Al₅Mn (P6₃22) by r2SCAN meta-GGA → mean Bader charge (Mn) -0.51 e, mean Bader charge (Al) 0.10 e
Sr2Ag5Sn3 (Ibam) by r2SCAN meta-GGA → plasma frequency 2.98 eV, rms Fermi velocity 4.91 ×10⁵ m/s, resistivity times mean free path 29.2 ×10⁻¹⁶ Ω m², lowest plasma frequency 2.62 eV, highest plasma frequency 3.44 eV, resistivity times mean free path along best axis 22.4 ×10⁻¹⁶ Ω m²
B₂CaO₆Sr₂ (C2/m) by r2SCAN with spin–orbit coupling → valence spin splitting 0.00 meV, valence spin splitting coefficient α 0.00 eV Å, conduction spin splitting 0.00 meV, conduction spin splitting coefficient α 0.00 eV Å
Br₆Cu₅Li (P3m1) by r2SCAN+rVV10 → energy of formation -0.53 eV/atom